DFT results

H interstitial in low-density amorphous InGaZnO4 (5.53 g/cm³), sample #1, 168 atoms
functional: r2SCAN + transition-state theory
remark: a learned potential made the glass; the activation energy is too high, to judge by measurements
activation energy of the defect's diffusivity (charge +1, 100 to 400 °C): 1.11 eV
log10 of the diffusivity's Arrhenius prefactor in cm²/s (charge +1, 100 to 400 °C): -1.4